Formula; Case; Functional; Density of states within about 0.4 eV of the Fermi energy [states/eV per atom]
PdTa2S3Te3; 2D sheet; DFT-PBEsol; 0.252